First-principles data

When AgGaGeS4 (space group I-4, no. 82) (at a temperature of 300 K) is calculated with r2SCAN meta-GGA, the phonon frequency below which 50% of the heat is carried for a grain size of 100 nm is 43 cm⁻¹ and the phonon frequency below which 90% of the heat is carried for a grain size of 100 nm is 104 cm⁻¹.
When bertrandite (Be4Si2O7(OH)2) is calculated with r2SCAN meta-GGA, the largest longitudinal piezoelectric stress constant is 0.64 C/m2, the piezoelectric coefficient d33 maximized over crystal orientation is 2.5 pC/N, the largest shear component of the piezoelectric strain tensor is 1.5 pC/N, the unsigned hydrostatic piezo coefficient dh is 5.1 pC/N, the largest longitudinal open-circuit electric field per unit uniaxial stress is 50.2 mV m/N and the maximum thickness-mode electromechanical coupling coefficient k_t² is 3.5 %.
When CuCoAs2O7 (space group P1, no. 1) is calculated with r²SCAN+U and HSE06, the position of the strongest infrared absorption band is 772 cm⁻¹, the intensity of the strongest IR band is 1168 km/mol, the sum of IR intensities is 6849 km/mol and the frequency of the highest polar LO mode is 989 cm⁻¹.
We ran r2SCAN meta-GGA on CsZn4P3 (space group P4/mmm, no. 123) (at a temperature of 300 K) and found that its intragrain lattice thermal conductivity along a for a grain size of 100 nm is 2.1 W/m-K, its phonon thermal conductivity in the b direction inside one 100 nm grain is 2.1 W/m-K and its lattice thermal conductivity along the c axis within a single 100 nm grain is 0.70 W/m-K.
We ran r2SCAN meta-GGA on DyAgSe2 (space group P2_12_12_1, no. 19) (remark: signs depend on the cell's orientation) and found that its piezoelectric coefficient e14 is 0.05 C/m2, its piezoelectric coefficient e25 is -0.04 C/m2 and its piezoelectric coefficient e36 is -0.11 C/m2.
When CuZn2F8 (space group C2/m, no. 12) is calculated with r2SCAN meta-GGA, the F_vib(50 K) is 50 meV/atom, the F_vib(100 K) is 48 meV/atom, the F_vib(200 K) is 37 meV/atom, the F_vib(298 K) is 16 meV/atom, the F_vib(600 K) is -86 meV/atom and the F_vib(1000 K) is -279 meV/atom.
We ran HSE06+SOC on BaAg2SiTe3Se (space group P1, no. 1) and found that its intrinsic S at 300 K is 108 μV/K, its intrinsic S at 600 K is 58 μV/K and its intrinsic S at 900 K is 43 μV/K.
When NaCaAsO4 (space group Pnma, no. 62) is calculated with r2SCAN meta-GGA, the u_rms(As) along a at 298 K is 0.077 Å, the r.m.s. amplitude of vibration of arsenic parallel to the b axis at 298 K is 0.080 Å, the rms displacement of As along c at 298 K is 0.073 Å, the u_rms(O) along a at 298 K is 0.101 Å, the r.m.s. amplitude of vibration of oxygen parallel to the b axis at 298 K is 0.102 Å and the rms displacement of O along c at 298 K is 0.095 Å.